Simulation summary

Task: estimate the r²SCAN result for TiMnCu$_4$Zn$_2$ (P4/mmm, tetragonal).
Answer: maximum integrated spin magnetization within an atomic sphere 3.86 μB

Task: estimate the r²SCAN result for TlFeS$_2$ (C2/m, monoclinic).
Answer: maximum integrated spin magnetization within an atomic sphere 3.18 μB
Experimentally, it has an ordered moment of 1.85 μB (for Fe, moment perpendicular to chain).

Task: estimate the r2SCAN+rVV10 result for BaGd$_2$Te$_4$ (Pnma, orthorhombic).
Answer: maximum integrated spin magnetization within an atomic sphere 7.03 μB and total energy of the lowest non-AM ordering minus that of the lowest AM ordering -0.7 meV per magnetic atom

Q: What does r²SCAN give for La$_2$IrO$_5$ (I4/m, tetragonal)?
A: The maximum integrated spin magnetization within an atomic sphere is 1.03 μB.

Q: What does r2SCAN+U give for Fe$_3$(O$_2$)$_4$(PO$_4$)$_2$ (C2/m, monoclinic)?
A: The maximum integrated spin magnetization within an atomic sphere is 3.87 μB.

Task: estimate the r²SCAN result for MnPd$_{12}$Bi$_3$ (P4/mmm, tetragonal).
Answer: maximum integrated spin magnetization within an atomic sphere 4.28 μB

Task: estimate the r2SCAN+U result for BaV$_2$O$_5$ (Pmmn, orthorhombic).
Answer: maximum integrated spin magnetization within an atomic sphere 0.71 μB, avg. spin splitting (VBM − 1 eV to VBM) 0.002 eV, mean spin-splitting energy over the first 1 eV of the unoccupied bands 0.006 eV and total energy of the lowest non-AM ordering minus that of the lowest AM ordering 0.1 meV per magnetic atom

Q: What does r²SCAN give for Cr$_2$NiRh$_2$ (C2/m, monoclinic)?
A: The maximum integrated spin magnetization within an atomic sphere is 2.67 μB.